Computed values

Compound  Space group  Method  Result
K2TiF6  P-3m1  r²SCAN  energy offset between the first and second valence bands 0.00 eV
La2AuZn3Ge4  P-4m2  r²SCAN  n(La 5d) per atom summed over filled states 2.2; occupied La 5d band center relative to the Fermi level -3.17 eV; n(La 4f) per atom summed over filled states 0.2; occupied La 4f band center relative to the Fermi level -1.77 eV; n(Au 5d) per atom summed over filled states 9.6; occupied Au 5d band center relative to the Fermi level -5.42 eV
TiTa4Nb  P-3m1  r²SCAN  average Bader volume of Ti 11.2 Å³; average Bader volume of Ta 19.5 Å³; average Bader volume of Nb 17.9 Å³
C14H10BrN3  Cc  r2SCAN+rVV10  m_h* (∥ a) 1.4 m0; effective hole mass along the crystallographic c axis 47 m0
V2IrN  R3m  r²SCAN  atomic volume 11.2 Å^3/atom
La3Ru4Sn13  Pm-3n  r²SCAN  elastic shear modulus 40.7 GPa; E 106 GPa; Poisson's coefficient ν 0.31; volumetric mass density 8.26 g cm⁻³; incompressibility K 91.8 GPa; universal elastic anisotropy index 0.22
RbAu(SO4)2  C2/m  r2SCAN shifted to the HSE06 gap  direct absorption edge (α = 1 μm⁻¹) 3.39 eV; calculated absorption onset energy minus bandgap 0.42 eV; direct absorption edge (α = 10 μm⁻¹) 3.42 eV; coefficient of direct absorption for 589 nm light 0.00 per μm; photovoltaic efficiency limit of a 0.5 μm film from direct optical transitions 2.1 %
Sc3IrPd2  P4/mmm  r²SCAN  plasma energy 5.42 eV; rms band velocity at the Fermi level 6.10 ×10⁵ m/s; figure of merit ρ_0λ 11.0 ×10⁻¹⁶ Ω m²; smallest principal plasma frequency 4.89 eV; ω_p,max 6.34 eV; product of resistivity and electron mean free path along the most favourable axis 8.74 ×10⁻¹⁶ Ω m²